Within r2SCAN meta-GGA, Sr2CoH6 (Fm-3m) is found to have a theoretical Eg of 0.00 eV. Cs2Ni3S4 (Fmmm) was studied in r²SCAN+rVV10, where its enthalpy of formation equals -0.91 eV atom⁻¹. Li2MgF4 (I4/mmm) was studied in r2SCAN meta-GGA, where its crystal density equals 2.82 g/cc and its crystal binding energy relative to isolated atoms equals 4.61 eV atom⁻¹. Within DD-r²SCANH with spin-orbit coupling, Sr2BrCl3 (Pn-3m) is found to have a bandgap difference (lowest direct − fundamental, DD-r2SCANH) of 0.00 eV. Within r²SCAN+U, AlMoO4 (Cmmm) is found to have a bulk modulus B of 246 GPa. Within r²SCAN+U, Rb2FeI4 (P-1) is found to have a theoretical Eg^dir of 2.72 eV. Within r2SCAN meta-GGA, Eu2BeZnSi2 (P-6m2) is found to have a crystal density of 5.75 g/cc, an energy above the convex hull of competing phases of 27 meV atom⁻¹, a crystal binding energy relative to isolated atoms of 3.67 eV atom⁻¹ and a density of states at the Fermi energy of 0.78 per eV per atom. orthorhombic MoGe2 was studied in r2SCAN meta-GGA, where its net spin moment equals 0.00 μ_B/atom. Within r2SCAN meta-GGA, V2Mn4AlAs (P4/mmm) is found to have an enthalpy of formation of -0.26 eV atom⁻¹. MnThI6 (R-3) was studied in r²SCAN+rVV10, where its net spin moment equals 0.00 μ_B/atom. NbSe2Br2 (C2/m) was studied in HSE06 hybrid DFT, where its theoretical Eg^dir equals 1.92 eV. Within r2SCAN meta-GGA, KMn2SbTe (I4mm) is found to have a crystal density of 4.49 g/cc and a crystal binding energy relative to isolated atoms of 3.08 eV atom⁻¹.